DFT results

LaPt2Ga5 (space group Immm) was studied in DFT (r2SCAN), where its atomic volume equals 19 A^3/atom.
Within r²SCAN+U, Ba2MoNpO6 (space group C2/m) is found to have a heat of formation of -3.1 eV/atom.
vivianite (Fe3(PO4)2·8H2O) was studied in r²SCAN+U+rVV10 (remark: the magnetic order is undecided), where its magnetic moment per atom equals 0.1 μ_B/atom.
Within DFT (PBEsol), half-Heusler PtSbY is found to have a heat of formation of -1.2 eV/atom.
Fe4Ge6Mn (space group C2) was studied in DFT (r2SCAN) (remark: the magnetic order is undecided), where its magnetic moment per atom equals 0.3 μ_B/atom.
Within DFT (r2SCAN), gamma-Ca2GeO4 is found to have a magnetic moment per atom of 0.0 μ_B/atom.
Within DFT (r2SCAN), GaNb3Si(131) surface (space group Cmmm) is found to have a surface energy σ of 2.3 J/m^2.
Within DFT (r2SCAN), AuBi2Na2 (space group C2/m) is found to have an atomic volume of 28 A^3/atom.